Relaxed structures from a DFT study of Os on Zr's site at the I2 stacking fault on (0001) in Zr (P63/mmc)

They can include metastable forms and reference structures, such as a clean host or a free molecule. Learned potentials proposed many of the starting structures, and made any amorphous part.

A guest at one site (OsZr119), relaxed in r2SCAN:
120
Lattice="9.7341 -5.62 0 0 11.24 0 -1.6224 -0.9367 25.819" pbc="T T T"
Zr 4.833 2.79 0.046
Zr 8.104 2.806 0.009
Zr 6.482 5.616 0.009
Zr 3.282 0.089 0.111
Zr 1.718 2.798 0.111
Zr 6.441 -3.737 2.558
Zr 1.53 -0.965 2.556
Zr 4.89 -0.923 2.557
Zr 8.122 -0.93 2.557
Os 2.603 1.503 2.554
Zr -0.071 1.807 2.556
Zr 6.367 1.8 2.557
Zr 4.743 4.614 2.557
Zr 8.043 4.644 2.555
Zr 1.645 4.696 2.557
Zr -0.015 7.447 2.558
Zr 3.256 7.499 2.557
Zr 3.28 0.087 4.992
Zr 1.716 2.797 4.992
Zr 4.865 -2.778 5.139
Zr 8.134 -2.804 5.123
Zr -0.003 -0.002 5.111
Zr 6.524 -0.009 5.146
Zr 4.83 2.788 5.055
Zr 8.102 2.806 5.098
Zr 0.026 5.602 5.139
Zr 6.481 5.613 5.098
Zr 3.255 5.655 5.146
Zr 1.638 8.446 5.123
Zr 3.26 1.882 7.632
Zr 6.493 -3.753 7.693
Zr 1.652 -0.925 7.681
Zr 4.848 -0.925 7.701
Zr 8.103 -0.937 7.725
Zr 0.025 1.893 7.681
Zr 6.478 1.887 7.698
Zr 1.623 4.662 7.701
Zr 4.873 4.667 7.698
Zr 8.123 4.69 7.695
Zr -0.003 7.5 7.693
Zr 3.24 7.486 7.725
Zr 4.876 -2.812 10.295
Zr 8.12 -2.814 10.288
Zr 0.004 0.002 10.285
Zr 3.246 0.005 10.278
Zr 6.493 0.005 10.302
Zr 1.627 2.809 10.278
Zr 4.862 2.807 10.278
Zr 8.114 2.811 10.289
Zr 0.003 5.629 10.295
Zr 3.25 5.621 10.302
Zr 6.491 5.621 10.289
Zr 1.623 8.439 10.288
Zr 8.124 -4.678 12.886
Zr 3.256 -1.863 12.882
Zr 6.503 -1.868 12.888
Zr 1.633 0.943 12.88
Zr 4.877 0.944 12.886
Zr 8.125 0.945 12.892
Zr 0.014 3.751 12.882
Zr 3.256 3.751 12.886
Zr 6.498 3.752 12.886
Zr 1.634 6.566 12.888
Zr 4.881 6.564 12.892
Zr 0.011 9.375 12.886
Zr 6.504 -3.739 15.484
Zr 1.635 -0.925 15.481
Zr 4.882 -0.93 15.478
Zr 8.126 -0.931 15.482
Zr 0.016 1.879 15.481
Zr 3.254 1.879 15.483
Zr 6.501 1.883 15.482
Zr 1.635 4.693 15.478
Zr 4.881 4.689 15.482
Zr 8.121 4.689 15.48
Zr 0.014 7.502 15.484
Zr 3.257 7.503 15.482
Zr 8.124 -4.679 18.077
Zr 3.25 -1.866 18.074
Zr 6.497 -1.868 18.074
Zr 1.631 0.941 18.088
Zr 4.877 0.943 18.074
Zr 8.121 0.943 18.078
Zr 0.009 3.748 18.074
Zr 3.256 3.752 18.074
Zr 6.502 3.754 18.08
Zr 1.631 6.561 18.074
Zr 4.877 6.561 18.078
Zr 0.01 9.375 18.077
Zr 4.871 -0.929 20.646
Zr 1.631 4.683 20.646
Zr 6.506 -3.749 20.656
Zr 1.629 -0.93 20.669
Zr 8.126 -0.928 20.651
Zr 0.009 1.876 20.669
Zr 3.25 1.877 20.666
Zr 6.496 1.876 20.658
Zr 4.873 4.688 20.658
Zr 8.128 4.693 20.661
Zr 0.006 7.509 20.656
Zr 3.259 7.501 20.651
Zr 3.234 -1.859 23.239
Zr 6.491 -1.871 23.214
Zr 8.118 0.947 23.247
Zr 4.865 0.954 23.24
Zr 0.007 3.731 23.239
Zr 3.258 3.736 23.24
Zr 6.506 3.756 23.24
Zr 1.625 6.557 23.214
Zr 4.879 6.557 23.247
Zr 8.142 -4.662 23.257
Zr 1.645 0.949 23.301
Zr 0.033 9.382 23.257
Zr 3.247 -3.715 25.789
Zr 6.513 -3.74 25.804
Zr -1.623 -0.937 25.815
Zr 4.902 -0.944 25.78
Zr -1.594 4.669 25.789
Zr 1.634 4.717 25.78
Zr 0.017 7.511 25.804

A guest at one site (OsZr119), relaxed in r2SCAN:
120
Lattice="9.7341 -5.62 0 0 11.24 0 -1.6224 -0.9367 25.819" pbc="T T T"
Zr 1.53 -0.925 2.424
Zr -0.036 1.788 2.424
Zr 4.845 -0.944 2.55
Zr 3.245 1.874 2.537
Zr 6.495 1.878 2.525
Zr 1.605 4.667 2.55
Zr 4.874 4.686 2.525
Zr 8.149 4.705 2.483
Zr 6.454 -3.739 2.572
Zr 8.112 -0.967 2.565
Zr -0.011 7.459 2.572
Zr 3.218 7.508 2.565
Zr -0.022 -0.013 5.047
Zr 4.865 -2.813 5.138
Zr 8.121 -2.827 5.11
Zr 3.212 -0.023 5.091
Zr 6.476 -0.001 5.104
Zr 1.586 2.793 5.091
Zr 4.847 2.799 5.111
Zr 8.095 2.819 5.107
Zr -0.003 5.62 5.138
Zr 3.237 5.608 5.104
Zr 6.489 5.601 5.107
Zr 1.612 8.446 5.11
Zr 6.483 -3.757 7.713
Zr 1.615 -0.942 7.691
Zr 4.848 -0.933 7.703
Zr 8.092 -0.947 7.707
Zr -0.009 1.869 7.691
Zr 3.224 1.861 7.699
Zr 6.483 1.865 7.702
Zr 1.616 4.665 7.703
Zr 4.857 4.681 7.702
Zr 8.1 4.677 7.689
Zr -0.012 7.493 7.713
Zr 3.226 7.482 7.707
Zr 4.854 -2.817 10.298
Zr 8.101 -2.818 10.299
Zr -0.015 -0.008 10.282
Zr 3.231 -0.008 10.296
Zr 6.476 -0.007 10.297
Zr 1.608 2.802 10.296
Zr 4.851 2.801 10.293
Zr 8.098 2.803 10.3
Zr -0.012 5.612 10.298
Zr 3.232 5.612 10.297
Zr 6.476 5.612 10.3
Zr 1.61 8.424 10.299
Zr 8.11 -4.69 12.894
Zr 3.243 -1.876 12.896
Zr 6.487 -1.876 12.894
Zr 1.617 0.934 12.89
Zr 4.862 0.936 12.894
Zr 8.109 0.935 12.893
Zr -0.004 3.747 12.896
Zr 3.242 3.743 12.894
Zr 6.485 3.744 12.898
Zr 1.619 6.556 12.894
Zr 4.865 6.555 12.893
Zr -0.006 9.369 12.894
Zr 6.49 -3.75 15.488
Zr 1.615 -0.937 15.489
Zr 4.864 -0.937 15.491
Zr 8.109 -0.936 15.487
Zr -0.004 1.867 15.489
Zr 3.237 1.869 15.49
Zr 6.484 1.871 15.487
Zr 1.62 4.681 15.491
Zr 4.862 4.68 15.487
Zr 8.108 4.681 15.497
Zr -0.002 7.495 15.488
Zr 3.244 7.491 15.487
Zr 8.109 -4.688 18.097
Zr 3.232 -1.868 18.083
Zr 6.478 -1.88 18.078
Zr 1.61 0.93 18.088
Zr 4.866 0.935 18.085
Zr 8.106 0.94 18.074
Zr -0.002 3.733 18.083
Zr 3.242 3.746 18.085
Zr 6.488 3.746 18.096
Zr 4.867 6.55 18.074
Zr 1.611 6.55 18.078
Zr -0.005 9.367 18.097
Zr 8.111 -0.936 20.633
Zr 3.245 7.493 20.633
Zr 6.501 -3.76 20.66
Zr 1.595 -0.956 20.678
Zr 4.858 -0.935 20.667
Zr -0.03 1.859 20.678
Zr 3.231 1.865 20.661
Zr 6.479 1.885 20.663
Zr 1.619 4.675 20.667
Zr 4.871 4.668 20.663
Zr 8.093 4.672 20.723
Zr -0.005 7.51 20.66
Zr 3.224 -1.879 23.228
Zr 6.49 -1.904 23.213
Zr 1.625 0.938 23.238
Zr 8.103 0.903 23.205
Zr -0.016 3.731 23.228
Zr 1.596 6.572 23.213
Zr 4.833 6.566 23.205
Zr 4.875 0.942 23.253
Zr 3.253 3.751 23.253
Zr 6.528 3.769 23.295
Zr 8.076 -4.77 23.351
Zr -0.093 9.379 23.351
Zr 6.468 -3.765 25.797
Zr 1.689 -0.873 25.796
Zr 4.914 -0.949 25.797
Zr 8.1 -0.944 25.796
Os -0.98 -0.566 25.801
Zr 0.088 1.9 25.796
Zr 3.31 1.911 25.796
Zr 6.61 1.941 25.797
Zr 1.635 4.73 25.797
Zr 4.985 4.754 25.797
Zr -0.027 7.484 25.797
Zr 3.233 7.486 25.796

A guest at one site (OsZr119), relaxed in r2SCAN:
120
Lattice="9.7341 -5.62 0 0 11.24 0 -1.6224 -0.9367 25.819" pbc="T T T"
Zr 6.495 -3.733 2.552
Zr 1.613 -0.924 2.568
Zr 4.866 -0.922 2.561
Zr 8.108 -0.933 2.568
Zr -0.002 1.877 2.586
Zr 3.235 1.886 2.557
Zr 6.494 1.883 2.571
Zr 1.623 4.688 2.563
Zr 4.865 4.697 2.56
Zr 8.118 4.694 2.572
Zr -0.002 7.509 2.565
Zr 3.236 7.503 2.576
Zr 4.867 -2.8 5.121
Zr 3.231 0.008 5.124
Zr 4.868 2.82 5.122
Zr 0.001 5.645 5.122
Zr 6.496 5.63 5.122
Zr 8.13 -2.804 5.158
Zr 0 0.022 5.206
Zr 6.496 0.019 5.15
Zr 1.599 2.82 5.157
Zr 8.107 2.851 5.158
Zr 3.233 5.635 5.152
Zr 1.622 8.477 5.157
Zr 6.455 -3.714 7.682
Zr 4.856 -0.918 7.697
Zr 8.128 -0.932 7.723
Zr 3.268 1.909 7.683
Zr 6.51 1.917 7.743
Zr 1.594 4.685 7.725
Zr 4.871 4.703 7.697
Zr -0.004 7.496 7.721
Zr 3.211 7.539 7.742
Zr 1.597 -0.874 7.763
Zr -0.005 1.799 7.824
Zr 8.126 4.748 7.761
Zr 3.295 0.08 10.245
Zr 6.432 5.699 10.245
Zr 4.872 -2.752 10.296
Zr 8.14 -2.799 10.285
Zr 6.502 0.061 10.286
Zr 1.579 2.814 10.288
Zr 4.85 2.87 10.296
Zr 8.143 2.955 10.335
Zr -0.004 5.661 10.314
Zr 3.223 5.679 10.284
Zr 1.583 8.58 10.339
Os -0.006 -0.474 10.848
Zr 8.175 -4.77 12.737
Zr 1.57 0.849 12.738
Zr 6.514 -1.923 12.839
Zr 3.23 3.698 12.838
Zr 3.262 -1.896 12.875
Zr 4.864 0.888 12.893
Zr 8.103 0.905 12.869
Zr 0.007 3.743 12.942
Zr 6.486 3.724 12.872
Zr 1.643 6.529 12.868
Zr 4.881 6.507 12.891
Zr 0.003 9.264 13.054
Zr 6.55 -3.748 15.425
Zr 0.006 1.781 15.429
Zr 3.195 1.872 15.425
Zr 4.894 -0.998 15.466
Zr 1.702 -0.904 15.473
Zr 8.069 -0.941 15.479
Zr 6.534 1.891 15.464
Zr 4.852 4.619 15.464
Zr 1.678 4.68 15.478
Zr 8.041 4.717 15.475
Zr 0.006 7.379 15.523
Zr 3.213 7.51 15.465
Zr 4.865 0.922 18.016
Zr 0.005 3.728 18.027
Zr 4.877 6.541 18.014
Zr 0.002 9.355 18.02
Zr 8.115 -4.688 18.06
Zr 3.251 -1.889 18.081
Zr 6.489 -1.9 18.077
Zr 1.626 0.931 18.059
Zr 8.102 0.913 18.084
Zr 3.251 3.723 18.076
Zr 6.49 3.73 18.082
Zr 1.637 6.532 18.086
Zr 6.477 -3.769 20.63
Zr 1.607 -0.954 20.629
Zr 8.13 -0.959 20.637
Zr 4.872 -0.926 20.636
Zr 0.002 1.881 20.629
Zr 3.262 1.852 20.628
Zr 6.472 1.856 20.637
Zr 1.608 4.662 20.64
Zr 4.867 4.694 20.634
Zr 8.132 4.668 20.631
Zr 0.001 7.507 20.632
Zr 3.266 7.476 20.635
Zr 8.113 -4.687 23.216
Zr 3.245 -1.874 23.215
Zr 6.489 -1.877 23.216
Zr 1.623 0.935 23.21
Zr 4.867 0.934 23.227
Zr 8.112 0.933 23.215
Zr 0 3.742 23.228
Zr 3.246 3.744 23.214
Zr 6.492 3.745 23.218
Zr 1.621 6.555 23.218
Zr 4.868 6.554 23.223
Zr -0.001 9.365 23.227
Zr 8.109 -6.548 25.805
Zr 3.241 -3.74 25.798
Zr 6.498 -3.741 25.801
Zr 1.627 -0.93 25.795
Zr 4.869 -0.938 25.804
Zr 8.108 -0.928 25.799
Zr -0.001 1.872 25.801
Zr 3.241 1.879 25.798
Zr 6.495 1.881 25.802
Zr 1.627 4.691 25.804
Zr 4.869 4.681 25.796
Zr 0 7.494 25.801

A guest at one site (OsZr119), relaxed in r2SCAN:
120
Lattice="9.7341 -5.62 0 0 11.24 0 -1.6224 -0.9367 25.819" pbc="T T T"
Zr 1.618 2.823 0.006
Zr 4.871 2.824 0.006
Zr 3.247 5.612 0.012
Zr 8.121 -0.909 2.541
Zr 8.105 4.711 2.54
Zr 6.469 -3.753 2.586
Zr 1.606 -0.952 2.55
Zr 4.881 -0.95 2.553
Zr 0.034 1.877 2.584
Zr 3.245 1.881 2.599
Zr 6.457 1.879 2.583
Zr 1.61 4.658 2.615
Zr 4.879 4.658 2.616
Zr 0.02 7.486 2.585
Zr 3.245 7.513 2.589
Zr 8.116 -2.808 5.09
Zr -0.028 -0.031 5.115
Zr 3.235 -0.016 5.059
Zr 6.514 -0.03 5.114
Zr 8.105 2.812 5.089
Zr 4.87 -2.769 5.183
Zr -0.007 5.604 5.164
Zr 6.493 5.601 5.162
Zr 3.243 5.664 5.152
Zr 1.613 8.469 5.18
Zr 1.684 2.7 5.315
Zr 4.801 2.694 5.318
Zr 6.48 -3.61 7.715
Zr 8.061 -0.909 7.722
Zr 1.75 -0.38 7.732
Zr 4.738 -0.362 7.729
Zr -0.166 1.938 7.703
Zr 6.657 1.939 7.704
Os 3.242 2.455 7.699
Zr 8.158 4.714 7.722
Zr 1.658 4.783 7.697
Zr 4.826 4.782 7.696
Zr 0.009 7.634 7.718
Zr 3.241 7.699 7.724
Zr 1.669 2.704 10.071
Zr 4.811 2.7 10.067
Zr 4.886 -2.769 10.257
Zr 8.101 -2.821 10.347
Zr -0.03 -0.012 10.323
Zr 6.512 -0.012 10.325
Zr 8.108 2.801 10.349
Zr 0.023 5.602 10.258
Zr 6.454 5.6 10.257
Zr 3.239 5.669 10.262
Zr 1.59 8.462 10.265
Zr 3.235 -0.035 10.399
Zr 0.031 3.726 12.823
Zr 3.248 3.71 12.759
Zr 6.467 3.727 12.829
Zr 8.089 -4.704 12.891
Zr 3.25 -1.873 12.89
Zr 6.471 -1.873 12.906
Zr 8.145 0.919 12.893
Zr 1.609 0.954 12.885
Zr 4.895 0.956 12.881
Zr 1.633 6.561 12.871
Zr 4.865 6.564 12.865
Zr 0.03 9.366 12.902
Zr 3.253 1.894 15.45
Zr 1.642 4.668 15.43
Zr 4.854 4.674 15.429
Zr 6.482 -3.754 15.481
Zr 1.63 -0.923 15.478
Zr 4.869 -0.919 15.477
Zr 8.138 -0.942 15.463
Zr -0.01 1.88 15.465
Zr 6.507 1.877 15.467
Zr 8.1 4.678 15.461
Zr 0.016 7.49 15.482
Zr 3.252 7.495 15.472
Zr 3.249 3.749 18.045
Zr 6.485 3.754 18.045
Zr 8.119 -4.686 18.063
Zr 3.248 -1.878 18.065
Zr 6.496 -1.87 18.059
Zr 1.628 0.943 18.061
Zr 4.865 0.941 18.064
Zr 8.113 0.935 18.065
Zr 0.008 3.749 18.05
Zr 4.867 6.55 18.059
Zr 1.624 6.552 18.056
Zr -0.003 9.367 18.062
Zr 6.489 -3.741 20.637
Zr 1.623 -0.926 20.636
Zr 4.872 -0.932 20.639
Zr 8.114 -0.937 20.639
Zr 0.005 1.878 20.642
Zr 3.243 1.877 20.642
Zr 6.49 1.881 20.636
Zr 1.625 4.69 20.634
Zr 4.869 4.685 20.636
Zr 8.109 4.684 20.636
Zr 0.006 7.495 20.642
Zr 3.242 7.494 20.642
Zr 8.114 -4.675 23.225
Zr 3.242 -1.869 23.217
Zr 6.493 -1.876 23.227
Zr 1.624 0.939 23.235
Zr 4.869 0.945 23.226
Zr 8.108 0.939 23.225
Zr 6.489 3.745 23.224
Zr 0.01 3.751 23.227
Zr 3.241 3.752 23.225
Zr 1.623 6.548 23.234
Zr 4.875 6.56 23.226
Zr 0.005 9.37 23.218
Zr 6.488 -3.753 25.815
Zr 3.249 -3.74 25.803
Zr -1.617 -0.921 25.79
Zr 1.624 -0.931 25.806
Zr 4.862 -0.921 25.793
Zr 6.492 1.869 25.813
Zr -1.604 4.687 25.804
Zr 4.85 4.686 25.804
Zr -0.003 7.497 25.803

A guest at one site (OsZr119), relaxed in r2SCAN:
120
Lattice="9.7341 -5.62 0 0 11.24 0 -1.6224 -0.9367 25.819" pbc="T T T"
Zr 8.141 -2.822 0.002
Zr 1.679 2.78 0.048
Zr 0.028 5.609 0.002
Zr 3.229 0.08 0.1
Zr 4.792 2.79 0.102
Zr 8.197 -0.982 2.55
Zr 6.521 -3.798 2.553
Zr 4.973 -0.971 2.551
Zr 1.619 -0.922 2.553
Os 3.905 1.493 2.551
Zr 0.129 1.795 2.553
Zr 6.574 1.803 2.551
Zr 1.759 4.616 2.553
Zr 4.856 4.685 2.552
Zr 8.119 4.681 2.551
Zr 0.063 7.498 2.553
Zr 3.254 7.492 2.552
Zr 3.226 0.077 4.995
Zr 1.676 2.777 5.045
Zr 4.788 2.786 4.989
Zr 4.868 -2.802 5.119
Zr 8.137 -2.823 5.095
Zr -0.021 -0.019 5.141
Zr 6.507 -0.011 5.104
Zr 8.104 2.808 5.119
Zr 0.023 5.605 5.094
Zr 3.25 5.645 5.142
Zr 6.478 5.593 5.13
Zr 1.641 8.453 5.13
Zr 3.238 1.879 7.629
Zr 6.499 -3.75 7.687
Zr 1.648 -0.933 7.697
Zr 4.846 -0.93 7.678
Zr 8.106 -0.936 7.69
Zr 0.024 1.88 7.692
Zr 6.473 1.884 7.676
Zr 1.623 4.656 7.693
Zr 4.877 4.656 7.695
Zr 8.126 4.678 7.719
Zr 0.004 7.483 7.686
Zr 3.255 7.48 7.718
Zr 4.874 -2.808 10.282
Zr 8.119 -2.817 10.282
Zr 0.005 -0.004 10.297
Zr 3.249 -0.002 10.274
Zr 6.493 -0.006 10.279
Zr 1.633 2.8 10.276
Zr 4.87 2.799 10.271
Zr 8.113 2.799 10.283
Zr 0.006 5.615 10.282
Zr 3.248 5.612 10.295
Zr 6.494 5.621 10.292
Zr 1.623 8.42 10.29
Zr 8.129 -4.68 12.886
Zr 3.26 -1.868 12.879
Zr 6.507 -1.873 12.879
Zr 1.639 0.937 12.883
Zr 4.884 0.937 12.875
Zr 8.128 0.936 12.881
Zr 0.019 3.745 12.881
Zr 3.264 3.745 12.881
Zr 6.504 3.747 12.878
Zr 1.637 6.555 12.885
Zr 4.883 6.562 12.885
Zr 0.016 9.365 12.883
Zr 6.508 -3.746 15.479
Zr 1.639 -0.936 15.478
Zr 4.886 -0.939 15.473
Zr 8.129 -0.94 15.476
Zr 0.021 1.872 15.481
Zr 3.262 1.868 15.476
Zr 6.505 1.873 15.473
Zr 1.64 4.682 15.474
Zr 4.884 4.683 15.475
Zr 8.127 4.681 15.474
Zr 0.015 7.492 15.478
Zr 3.259 7.496 15.478
Zr 8.125 -4.685 18.07
Zr 3.255 -1.871 18.072
Zr 6.5 -1.873 18.074
Zr 1.637 0.936 18.081
Zr 4.879 0.937 18.072
Zr 8.122 0.936 18.072
Zr 0.011 3.747 18.07
Zr 3.258 3.742 18.07
Zr 6.504 3.746 18.068
Zr 1.636 6.554 18.07
Zr 4.879 6.558 18.072
Zr 0.015 9.368 18.07
Zr 1.636 4.674 20.642
Zr 4.875 4.683 20.645
Zr 8.129 4.682 20.642
Zr 0.008 7.493 20.646
Zr 6.506 -3.753 20.653
Zr 1.636 -0.937 20.664
Zr 4.873 -0.935 20.653
Zr 8.128 -0.939 20.653
Zr 0.015 1.868 20.661
Zr 3.258 1.867 20.664
Zr 6.496 1.864 20.652
Zr 3.261 7.501 20.651
Zr 8.136 -4.673 23.237
Zr 6.491 -1.871 23.234
Zr 8.121 0.931 23.243
Zr 0.005 3.726 23.236
Zr 3.259 3.725 23.234
Zr 6.506 3.743 23.209
Zr 1.638 6.551 23.209
Zr 4.881 6.558 23.241
Zr 0.03 9.372 23.235
Zr 3.231 -1.863 23.25
Zr 1.62 0.945 23.295
Zr 4.858 0.95 23.251
Zr 3.25 -3.735 25.797
Zr 4.888 -0.945 25.81
Zr 6.485 1.872 25.799
Zr 1.632 4.709 25.774
Zr 4.859 4.661 25.787
Zr 8.097 4.667 25.775
Zr 0.021 7.518 25.788

A guest at one site (OsZr119), relaxed in r2SCAN:
120
Lattice="9.7341 -5.62 0 0 11.24 0 -1.6224 -0.9367 25.819" pbc="T T T"
Zr 0.015 1.801 2.43
Zr 8.183 4.707 2.428
Zr 6.468 -3.735 2.538
Zr 1.561 -0.901 2.474
Zr 4.838 -0.924 2.527
Zr 3.218 7.51 2.527
Zr 8.107 -0.942 2.552
Zr 3.26 1.893 2.573
Zr 6.496 1.9 2.563
Zr 1.601 4.662 2.562
Zr 4.87 4.688 2.551
Zr -0.01 7.47 2.573
Zr 0.001 -0.004 5.047
Zr 4.866 -2.812 5.111
Zr 8.125 -2.818 5.094
Zr 3.219 -0.009 5.105
Zr 6.473 0.001 5.105
Zr 1.592 2.804 5.111
Zr 4.847 2.817 5.139
Zr 8.098 2.835 5.11
Zr -0.017 5.63 5.137
Zr 3.234 5.629 5.104
Zr 6.499 5.609 5.093
Zr 1.616 8.453 5.107
Zr 6.482 -3.746 7.702
Zr 1.605 -0.93 7.69
Zr 4.847 -0.927 7.701
Zr 8.09 -0.943 7.703
Zr -0.02 1.88 7.692
Zr 3.224 1.875 7.712
Zr 6.478 1.876 7.709
Zr 1.612 4.686 7.707
Zr 4.855 4.698 7.704
Zr 8.093 4.69 7.69
Zr -0.018 7.505 7.712
Zr 3.221 7.497 7.702
Zr 4.852 -2.809 10.293
Zr 8.097 -2.808 10.298
Zr -0.018 0.001 10.284
Zr 3.229 0.001 10.298
Zr 6.474 0 10.295
Zr 1.606 2.812 10.297
Zr 4.851 2.811 10.3
Zr 8.095 2.812 10.3
Zr -0.015 5.622 10.298
Zr 3.229 5.623 10.298
Zr 6.473 5.62 10.297
Zr 1.606 8.434 10.3
Zr 8.11 -4.678 12.894
Zr 3.242 -1.867 12.895
Zr 6.486 -1.866 12.894
Zr 1.616 0.944 12.888
Zr 4.862 0.945 12.894
Zr 8.107 0.947 12.892
Zr -0.004 3.757 12.895
Zr 3.239 3.756 12.894
Zr 6.484 3.757 12.9
Zr 1.618 6.568 12.896
Zr 4.864 6.567 12.894
Zr -0.008 9.379 12.896
Zr 6.487 -3.742 15.488
Zr 1.62 -0.93 15.486
Zr 4.863 -0.931 15.492
Zr 8.107 -0.927 15.487
Zr -0.006 1.877 15.487
Zr 3.238 1.88 15.485
Zr 6.486 1.881 15.489
Zr 1.62 4.691 15.492
Zr 4.862 4.69 15.49
Zr 8.105 4.691 15.497
Zr -0.005 7.5 15.487
Zr 3.243 7.499 15.492
Zr 8.101 -4.678 18.097
Zr 3.233 -1.863 18.086
Zr 6.477 -1.876 18.084
Zr 1.609 0.942 18.075
Zr 4.862 0.942 18.078
Zr 8.102 0.95 18.076
Zr -0.003 3.751 18.078
Zr 3.243 3.762 18.085
Zr 6.481 3.758 18.098
Zr 1.609 6.565 18.086
Zr 4.865 6.56 18.086
Zr -0.013 9.377 18.094
Zr 8.099 -0.927 20.635
Zr 3.23 1.881 20.635
Zr 6.504 -3.752 20.677
Zr 1.6 -0.943 20.664
Zr 4.856 -0.933 20.667
Zr -0.025 1.871 20.66
Zr 6.477 1.899 20.66
Zr 1.616 4.694 20.668
Zr 4.881 4.675 20.678
Zr 8.117 4.68 20.722
Zr -0.003 7.517 20.664
Zr 3.247 7.494 20.66
Zr 6.486 -1.879 23.227
Zr 8.103 0.914 23.204
Zr 1.639 0.958 23.205
Zr 4.877 0.965 23.217
Zr -0.018 3.727 23.217
Zr 3.25 3.753 23.227
Zr 4.847 6.57 23.24
Zr 8.127 -4.757 23.346
Zr 3.219 -1.858 23.251
Zr 1.597 6.573 23.252
Zr -0.057 9.403 23.3
Zr 6.566 3.771 23.35
Os 7.45 -6.173 25.799
Zr 6.385 -3.71 25.798
Zr 1.498 -0.857 25.796
Zr 4.838 -0.882 25.798
Zr 8.104 -0.934 25.796
Zr 0 1.856 25.796
Zr 3.238 1.878 25.797
Zr 6.503 1.878 25.798
Zr 1.56 4.68 25.797
Zr 4.784 4.755 25.797
Zr 3.162 7.54 25.797
Zr -0.133 7.561 25.796

A guest at one site (OsZr119), relaxed in r2SCAN:
120
Lattice="9.7341 -5.62 0 0 11.24 0 -1.6224 -0.9367 25.819" pbc="T T T"
Zr 1.57 -0.869 2.431
Zr 8.17 4.751 2.429
Zr 8.115 -0.95 2.528
Zr 0.003 1.821 2.473
Zr 1.621 4.67 2.527
Zr 0.001 7.488 2.538
Zr 6.467 -3.725 2.574
Zr 4.84 -0.926 2.562
Zr 3.272 1.895 2.573
Zr 6.497 1.893 2.551
Zr 4.896 4.694 2.563
Zr 3.239 7.511 2.553
Zr -0.001 0.021 5.047
Zr 4.869 -2.811 5.138
Zr 8.131 -2.809 5.107
Zr 3.227 -0.005 5.111
Zr 6.494 0.005 5.104
Zr 1.604 2.811 5.105
Zr 4.865 2.808 5.139
Zr 8.109 2.842 5.094
Zr 0 5.639 5.112
Zr 3.24 5.624 5.105
Zr 6.506 5.614 5.111
Zr 1.624 8.463 5.094
Zr 6.493 -3.749 7.712
Zr 1.621 -0.939 7.692
Zr 4.866 -0.928 7.707
Zr 8.105 -0.941 7.702
Zr 0 1.874 7.691
Zr 3.238 1.873 7.712
Zr 6.499 1.874 7.704
Zr 1.623 4.679 7.701
Zr 4.866 4.69 7.709
Zr 8.111 4.682 7.69
Zr -0.001 7.505 7.702
Zr 3.23 7.495 7.703
Zr 4.864 -2.806 10.298
Zr 8.11 -2.808 10.301
Zr -0.005 0.002 10.284
Zr 3.241 0.003 10.298
Zr 6.487 0.003 10.298
Zr 1.618 2.814 10.299
Zr 4.863 2.814 10.3
Zr 8.106 2.814 10.298
Zr -0.004 5.625 10.294
Zr 3.239 5.624 10.296
Zr 6.486 5.623 10.3
Zr 1.619 8.434 10.298
Zr 8.122 -4.678 12.897
Zr 3.255 -1.864 12.896
Zr 6.499 -1.865 12.896
Zr 1.628 0.946 12.888
Zr 4.875 0.946 12.894
Zr 8.122 0.947 12.895
Zr 0.007 3.759 12.895
Zr 3.252 3.756 12.895
Zr 6.498 3.755 12.9
Zr 1.63 6.568 12.894
Zr 4.876 6.566 12.892
Zr 0.006 9.38 12.895
Zr 6.496 -3.736 15.488
Zr 1.625 -0.926 15.487
Zr 4.875 -0.924 15.493
Zr 8.119 -0.923 15.492
Zr 0.008 1.886 15.486
Zr 3.25 1.882 15.486
Zr 6.495 1.884 15.491
Zr 1.628 4.696 15.492
Zr 4.875 4.694 15.489
Zr 8.118 4.692 15.497
Zr 0.006 7.508 15.489
Zr 3.253 7.502 15.487
Zr 8.118 -4.681 18.094
Zr 3.25 -1.861 18.078
Zr 6.493 -1.87 18.087
Zr 1.623 0.941 18.075
Zr 4.882 0.945 18.086
Zr 8.116 0.952 18.087
Zr 0.006 3.749 18.087
Zr 3.25 3.758 18.078
Zr 6.498 3.752 18.098
Zr 1.617 6.565 18.085
Zr 4.876 6.56 18.076
Zr 0.002 9.373 18.098
Zr 3.246 1.875 20.636
Zr 3.249 7.496 20.635
Zr 6.511 -3.743 20.664
Zr 1.611 -0.939 20.66
Zr 4.876 -0.929 20.668
Zr 8.116 -0.917 20.661
Zr -0.014 1.876 20.665
Zr 6.492 1.908 20.678
Zr 1.623 4.69 20.667
Zr 4.885 4.678 20.661
Zr 8.114 4.709 20.723
Zr 0.005 7.527 20.678
Zr 3.221 -1.86 23.217
Zr 8.115 0.931 23.241
Zr 1.651 0.959 23.205
Zr 4.878 0.956 23.228
Zr 3.277 3.76 23.218
Zr 1.618 6.575 23.227
Zr 4.846 6.579 23.204
Zr 8.117 -4.733 23.302
Zr 6.494 -1.885 23.252
Zr 0.003 3.735 23.251
Zr -0.054 9.436 23.346
Zr 6.551 3.819 23.351
Zr 6.483 -3.876 25.796
Zr 3.245 -3.736 25.797
Zr 4.835 -0.969 25.798
Zr 1.609 -0.909 25.797
Zr 0.009 1.745 25.796
Zr 6.512 1.784 25.797
Zr 3.248 1.883 25.798
Zr -1.621 4.606 25.797
Zr 1.658 4.65 25.798
Zr 4.882 4.711 25.798
Zr -0.019 7.403 25.798
Os -1.619 9.557 25.8
